Computed values

[r2SCAN+U] ZnNi9O10 (space group P-1), (2-21) face: ionization energy = 5.2 eV
[r2SCAN+rVV10] Ag3TaTe4 (space group P-43m), (100) face: ionization energy = 4.5 eV
[r2SCAN+rVV10] alpha-magnesium pyrovanadate, (010) face: ionization energy = 8.4 eV
[r2SCAN+rVV10] Ba2OTe (space group P4/nmm), (001) face: ionization energy = 4.1 eV
[r2SCAN+rVV10] SrGa4Se7 (space group Pc), (010) face: ionization energy = 6.0 eV
[r2SCAN] Ce3GeO8 (space group I-42m), (102) face: ionization energy = 6.3 eV
[r2SCAN] dithallium tritelluride (space group C2/c), (10-1) face: ionization energy = 4.8 eV
[r2SCAN] orthorhombic indium molybdate, (100) face: ionization energy = 8.3 eV